Calculated properties

- rhombohedral YSc3O6 (No. 148): HSE12s calculated lowest direct bandgap 6.346 eV
- cubic Ba2LaSbO6 (No. 225): GAM mean atomic volume 16.7 Å3/atom
- Cr5Fe3 (Cmmm): LDA (VWN) electronic density of states near the Fermi level (within about 0.2 eV) 1.183 states/eV per atom, spin polarisation near the Fermi level 28.15 %, maximum local spin moment 1.781 Bohr magnetons
- Hg4SSe3 (Pmm2): GGA-PBEsol B_0 53 GPa
- Pb6CdS7 (I4/mmm), +1% biaxial strain in the (001) plane: r²SCAN calculated energy gap 1.05 eV
- Mn3Pd3Pt2Ni2 (P4mm): GGA-PBEsol (remark: doubtful) electronic density of states near the Fermi level (within about 0.2 eV) 1.121 states/eV per atom
- monoclinic C2H5N3O3 (No. 9), at 2 GPa: HISS electron band mass 1.93 m_0
- tetragonal Mg2Hf2Mn (No. 139): r²SCAN formation energy per atom 0.04 eV per atom
- orthorhombic WSe2F2 (No. 63): r²SCANh calculated energy gap 1.47 eV
- tetragonal Sc2HfZr3Zn6 (No. 107), (001) biaxial strain, ε = -1%: PET-OMat-S (machine-learned potential) total energy per atom referenced to zero strain 0.689 meV per atom, mean in-plane stress σ_∥ (positive = tensile) -0.571 GPa
- rhombohedral In4GaN4Sb (No. 160): optB88-vdW electronic density of states near the Fermi level (within about 0.2 eV) 0.142 states/eV per atom
- Rb4NiO4 (C2/m): GGA-PBEsol electronic density of states near the Fermi level (within about 0.2 eV) 0.964 states/eV per atom, spin polarisation near the Fermi level -99.63 %, maximum local spin moment 0.839 Bohr magnetons